Simulation summary

compound, case, method, remark, "standard deviation of the whole ESR pattern from In, Ga and H hyperfine splittings [mT]", "standard deviation of the whole ESR pattern from In, Ga and H hyperfine splittings (without the nucleus that adds most) [mT]", participation ratio of the spin (as a share of a cell of about 170 atoms)
amorphous oxide of Ga and Zn in the atomic ratio 2:1, "O vacancy (charge +1; the missing O was bonded to 2 Ga and 1 Zn; nearest metals Ga at 1.7 Å, Zn at 2.3 Å, Ga at 3.1 Å, Ga at 3.3 Å and Ga at 3.4 Å)", r2SCAN meta-GGA, not checked against measurements; a learned potential made the glass; it may ionize in a larger cell; this form is never the stable one in HSE06, 114.1, 5.0, 0.029